DFT results

compound  space group  method  average DOS within approximately ±0.2 eV of the Fermi level [states/eV per atom]  Fermi-surface average of vF [10⁵ m/s]
LaYSeTe  R3m  LDA (VWN)  0.492  4.012